Simulation summary

At the Boltzmann equation in PET-MAD, on a structure that the potential relaxed and DFT didn't level, CsSr2I5 [Cmcm, #63] (temperature: 300) shows a mean LTC at room temperature (phonon Boltzmann equation, machine-learned force field) of 0.37 W/m·K, a maximum directional lattice thermal conductivity κ_lat at room temperature (BTE with MLIP force constants) of 0.59 W/m·K, a lowest directional lattice thermal conductivity at room temperature from the Boltzmann transport equation with a machine-learning interatomic potential of 0.16 W/m·K, a κL,max/κL,min at room temperature (MLIP, BTE) of 3.62, an orientation-averaged phonon thermal conductivity at room temperature excluding phonon-isotope scattering (BTE with MLIP force constants) of 0.37 W/m·K and a mean ratio of phonon linewidth to phonon frequency at room temperature from the Boltzmann equation with MLIP force constants of 4.44 %. At the r2SCAN level, LuPtSn [P-62m] shows a shear modulus G of 62 GPa and a Young modulus of 159 GPa.